Task: estimate the LDA result for InAlO3 in R3c.
Answer: atomic volume 9.8 Å3/atom

Q: What does r²SCAN give for RuAl2 in I4/mmm (-1.5% uniaxial strain along [110])?
A: The unit-cell parameter a is 3.102 Å, the c-axis length is 8.491 Å, the ρ is 6.305 g/cm^3, the nearest-neighbor distance averaged over all atoms is 2.558 Å, the minimum first-shell distance around Ru is 2.558 Å and the longest Ru–neighbour distance in the first coordination sphere is 3.102 Å.
Experiment gives unstrained RuAl2 (Fddd) a density of 6.206 g/cm³ (X-ray).

Q: What does GGA-PBEsol give for CuZn2AlTe4 in I-42m?
A: The atomic volume is 27.4 Å3/atom.

Q: What does HSE give for Na2LiSb in F-43m?
A: The calculated smallest valence-to-conduction band gap at the same k-point is 1.613 eV.

Task: estimate the optB88-vdW result for orthorhombic CN5Nb6 in Amm2.
Answer: density of electronic states g(E) within roughly 0.4 eV on either side of the Fermi level 0.135 states/eV per atom

Q: What does AM05 give for orthorhombic CuNi2Y2 in Immm (remark: doubtful: it includes the strain energy of another functional's geometry)?
A: The heat of formation is -0.36 eV per atom.

Q: What does GGA-PBEsol give for orthorhombic AcAg2BS4 in I222 (-1.2% uniaxial strain along [100])?
A: The lowest ω_opt(Γ) (< 0 if imaginary) is 29.96 cm-1.

Task: estimate the r²SCAN result for monoclinic AsGa4N3 in Cm.
Answer: unit-cell parameter a 12.57 Å, b 3.376 Å, c-axis length 5.883 Å, ρ 5.928 g/cm^3, nearest-neighbor distance averaged over all atoms 2.023 Å and cell angle beta (conventional cell) 117.4 degrees

Task: estimate the HSE result for trigonal Na2S2Sr in P-3m1 (on the lattice of Na2BaS2).
Answer: calculated smallest valence-to-conduction band gap at the same k-point 3.571 eV

Task: estimate the rev-vdW-DF2 result for trigonal Ga2Pt2Zn in P-3m1.
Answer: heat of formation -0.54 eV per atom

Q: What does r²SCAN give for tetragonal AsGa2InP2 in I-4m2?
A: The hole effective mass (harmonic mean over directions) is 0.174 m0.

Task: estimate the LAK result for trigonal As2Cu2Hf in P-3m1 (remark: doubtful: it includes the strain energy of another functional's geometry).
Answer: heat of formation -0.43 eV per atom

Task: estimate the rVV10 result for monoclinic HfS3SeZr in Pm (-1% uniaxial strain along [001]) (remark: without LO-TO splitting).
Answer: highest Γ-point phonon frequency 307 cm-1

Task: estimate the GW (G0W0 from r2SCAN) result for CsRb5Au2Br4 in C2/m (-1.5% biaxial strain in the (001) plane).
Answer: calculated smallest valence-to-conduction band gap at the same k-point 5.515 eV

Task: estimate the r2SCAN+rVV10 result for rhombohedral Al2CNOSc in R-3m.
Answer: atomic volume 11.1 Å3/atom

Task: estimate the r²SCAN result for tetragonal Co4Rh in I4/m.
Answer: density of electronic states g(E) within roughly 0.2 eV on either side of the Fermi level 0.784 states/eV per atom, spin polarization P close to the Fermi level -64.01 % and max. atomic spin moment ms 2.018 μB